TiSnNbS6 (space group P3m1), -1% uniaxial strain along [11-20]
functional: PBE+D3(BJ)
average strain perpendicular to the loading direction: 0.209 %

Co2PdMn (space group P4mm), [001] axis strained uniaxially by +0.75%
functional: DFT-PBE
average strain perpendicular to the loading direction: -0.367 %

Cu2AgNi (space group I-4m2), [110] axis strained uniaxially by +2.4%
functional: DFT (r2SCAN)
average strain perpendicular to the loading direction: -0.866 %

WTi4C5 (space group R-3m), +3.6% uniaxial strain along [0001]
functional: DFT-PBE
average strain perpendicular to the loading direction: -0.732 %